| Crystal | Space group | System | Method | Remark | Result |
|---|---|---|---|---|---|
| gaseous diethyl sulfide (Et2S) | - | C atom (bonded to 2 H, C and S; one of 2 alike), isolated molecule | all-electron r²SCAN ΔSCF on r²SCAN+rVV10 geometries | - | C 1s binding energy shift relative to C bonded to 4 H in gas-phase CH4 0.23 eV |
| clean m-ZrO2(-111) | - | C atom (bonded to 3 H and Al, and to Zr of the surface) of intact adsorbed AlMe2Cl, coverage 0.75 per nm² | r²SCAN ΔSCF on r²SCAN+rVV10 geometries | not checked against measurements | C 1s BE shift from the vapor-phase Me2AlCl value for C with bonds to 3 H and Al -1.34 eV; initial-state C 1s CLS vs. C bonded to 3 H and Al in gas-phase AlMe2Cl 0.01 eV; screening (final-state) component of the C 1s XPS shift relative to C bonded to 3 H and Al in free Me2AlCl molecules -1.35 eV |
| SiO2 on the polar faces of 4H-SiC | - | C atom (bonded to 3 Si at 1.79 to 1.80 Å; 2.3 Å from the defect's centre; 1.0 Å into the 4H-SiC from the interface at the Si face (0001) of 4H-SiC) at a Si vacancy with added 3 H (charge -1; 3.4 Å into the 4H-SiC from the interface at the Si face (0001) of 4H-SiC) in a stack | PBEsol ΔSCF on HSE06 geometries | atoms' shifts narrowly missed their lab check; one small model of the interface | C 1s binding energy shift with respect to the same atom without the defect -1.96 eV; initial-state contribution to the C 1s core-level shift relative to the same atom without the defect -1.91 eV; C 1s chemical shift due to final-state effects, relative to the same atom in the defect-free system -0.05 eV |
| (2×2)-O/Ru(0001) (0.25 ML, hcp hollow) | - | C atom (bonded to 2 H and 2 C; one of 2 alike) of intact adsorbed BuSH, coverage 0.99 per nm² | r²SCAN ΔSCF on r²SCAN+rVV10 geometries | not checked against measurements; the hole is probably overscreened in this small cell | core-level C 1s binding-energy shift (relative to C bonded to 2 H and 2 C in gaseous BuSH, the lower in binding energy of 2 such, after adding the adsorbate-free surface's work function) -0.69 eV; initial-state part of the C 1s shift (relative to C bonded to 2 H and 2 C in gaseous BuSH, the lower in binding energy of 2 such, after adding the adsorbate-free surface's work function) 0.94 eV; final-state (screening) part of the C 1s shift (relative to C bonded to 2 H and 2 C in gaseous BuSH, the lower in binding energy of 2 such, after adding the adsorbate-free surface's work function) -1.63 eV |
| clean Cu(111) | - | C atom (in C4CoO4; bonded to O and Co; one of 2 alike) of reacted Co2(CO)8 (split into 2 × C4CoO4 (on Cu)), coverage 1.14 per nm² | RPBE ΔSCF on r²SCAN+rVV10 geometries | not checked against measurements; other products may be lower | core-level C 1s binding-energy shift (relative to C bonded to O and Co in gaseous Co2(CO)8, a mean over 6 such atoms, after adding the adsorbate-free surface's work function) -2.31 eV |
| OH-terminated α-cristobalite SiO2(101) bearing 4.9 single Si–OH groups per square nanometer | - | C atom (in C9H17HfN2; bonded to H, 2 C and Hf; one of 5 alike) of the adsorbed product of the step O-H* + HfCp(NMe2)3 → O-Hf(C5H5)(NMe2)2* + HNMe2, coverage 0.61 per nm² | HSE06 ΔSCF on r²SCAN+rVV10 geometries | not checked against measurements; the product may have lower forms | carbon 1s core-electron binding energy shift (ΔCEBE) relative to C bonded to H, 2 C and Hf in tris(dimethylamino)cyclopentadienyl hafnium vapor 0.33 eV |
| hydroxylated monoclinic HfO2(-111), with 2.3 terminal OH and 2.3 bridging OH per nm² | - | C atom (in C9H23HfN3; bonded to 3 H and N; one of 3 alike) of the adsorbed product of the step O-Hf(NEtMe)3* + O → O-Hf(NEtMe)2(NMeCHMe)* + OH (earlier: Hf(NEtMe)4 binds at O-H and loses NEtMe as HNEtMe), coverage 0.76 per nm² | r²SCAN ΔSCF on r²SCAN+rVV10 geometries | not checked against measurements; the product may have lower forms | core-level C 1s binding-energy shift relative to C bonded to 3 H and N in gaseous Hf(NEtMe)4, a mean over 4 such atoms -0.56 eV; ground-state (initial-state) contribution to the C 1s binding-energy shift relative to C bonded to 3 H and N in gaseous Hf(NEtMe)4, averaged over 4 such atoms 0.60 eV; final-state relaxation contribution to the C 1s BE shift with respect to C bonded to 3 H and N in the gas-phase tetrakis(ethylmethylamido)hafnium molecule, averaged over 4 such atoms -1.16 eV |
| Cl/Si(100)-(2×1) (1 ML, one Cl per dimer atom) | - | C atom (in C4H11N; bonded to 3 C and N) of reacted tBuNH2 (bonded to the surface, from which Cl came loose), coverage 0.85 per nm² | HSE06 ΔSCF on r²SCAN+rVV10 geometries | not checked against measurements; other products may be lower | core-level C 1s binding-energy shift (relative to C bonded to N and 3 C in gaseous tBuNH2) 0.66 eV |
| clean Ir(111) | - | C atom (bonded to 3 H and Al; C-Al 1.94 Å) of intact adsorbed AlHMe2, coverage 0.98 per nm² | RPBE ΔSCF on r²SCAN+rVV10 geometries | not checked against measurements; at best metastable, as a reacted form is lower | core-level C 1s binding-energy shift (relative to C bonded to 3 H and Al in gaseous AlHMe2, after adding the adsorbate-free surface's work function) -0.94 eV |
| 4H-SiC | P63mc | Be on C's site, 4H polytype, charge -2, on the C site with 4 Si at 1.89 Å, atom: C with 4 Si at 1.84 to 1.91 Å, 3.1 Å from the defect | HSE06 ΔSCF on r²SCAN geometries | such values missed their lab check; metastable, as the same atoms form a lower defect | C 1s binding energy shift with respect to the corresponding site in the pristine bulk -0.99 eV; C 1s BE shift referenced to the mean over C sites in the pristine host -0.97 eV |
| surface-hydroxylated (0001) α-Al2O3 (areal density of bridging OH = 15.3 nm⁻²) | - | C atom (in C5H5Ru; bonded to H, 2 C and Ru; one of 5 alike) of the adsorbed product of the step O-H* + RuCp2 → O-Ru(C5H5)* + CpH, coverage 0.73 per nm² | r²SCAN ΔSCF on r²SCAN+rVV10 geometries | not checked against measurements; the product may have lower forms | core-level C 1s binding-energy shift (relative to C bonded to H, 2 C and Ru in gaseous RuCp2) -1.01 eV; initial-state part of the C 1s shift (relative to C bonded to H, 2 C and Ru in gaseous RuCp2) -0.31 eV |
| bare TiO2 rutile (110) surface | - | C atom (in C5H7O2; bonded to H and 2 C) of reacted acetylacetone (enol) (split into C5H7O2 (on Ti) and H (on O)), coverage 0.87 per nm² | PBEsol ΔSCF on r²SCAN+rVV10 geometries | not checked against measurements; other products may be lower | C 1s XPS chemical shift vs. C bonded to H and 2 C in the free acetylacetone (Hacac) molecule -0.12 eV |
| Ge(100)-(2×1), with one H on each dimer atom | - | C atom (in C6H14N; bonded to 3 H and C; one of 4 alike) of the adsorbed product of the step Ge-H* + SiH3(NiPr2) → Ge-NiPr2* + SiH4, coverage 0.78 per nm² | HSE06 ΔSCF on r²SCAN+rVV10 geometries | not checked against measurements; the product may have lower forms | C 1s binding energy shift relative to C bonded to 3 H and C in gas-phase SiH3(NiPr2) -1.27 eV |
| hydroxylated w-ZnO(0001) with a bridging OH coverage of 5.6 nm⁻² | - | C atom (in C4H13N2Si; bonded to 3 H and N; one of 4 alike) of the adsorbed product of the step O-H* + SiH(NMe2)3 → O-SiH(NMe2)2* + HNMe2, coverage 0.92 per nm² | PBEsol ΔSCF on r²SCAN+rVV10 geometries | not checked against measurements; the slab has an unscreened polarization field; the product may have lower forms | ΔEB(C 1s) relative to gas-phase 3DMAS (C bound to 3 H and N) -1.75 eV |
| clean Mo(110) | - | C atom (bonded to H and 2 C, and to Mo of the surface; C-C 1.47 Å, C-surface Mo 2.25 Å; one of 2 alike) of intact adsorbed (benzene)(1,3-cyclohexadiene)ruthenium, coverage 0.89 per nm² | PBEsol ΔSCF on r²SCAN+rVV10 geometries | not checked against measurements; partly dissociated, with a bond stretched by over 18% | core-level C 1s binding-energy shift (relative to C bonded to H, 2 C and Ru in gaseous Ru(C6H6)(chd), a mean over 6 such atoms, after adding the adsorbate-free surface's work function) -1.76 eV |
| clean Co(0001) | - | C atom (bonded to H and 2 C, and to 2 Co of the surface) of intact adsorbed benzotriazole, coverage 1.19 per nm² | r²SCAN ΔSCF on r²SCAN+rVV10 geometries | not checked against measurements | core-level C 1s binding-energy shift (relative to C bonded to H and 2 C in gaseous benzotriazole, 1.38 and 1.40 Å from its heavy neighbours, after adding the adsorbate-free surface's work function) -0.70 eV; initial-state part of the C 1s shift (relative to C bonded to H and 2 C in gaseous benzotriazole, 1.38 and 1.40 Å from its heavy neighbours, after adding the adsorbate-free surface's work function) 2.13 eV; final-state (screening) part of the C 1s shift (relative to C bonded to H and 2 C in gaseous benzotriazole, 1.38 and 1.40 Å from its heavy neighbours, after adding the adsorbate-free surface's work function) -2.83 eV |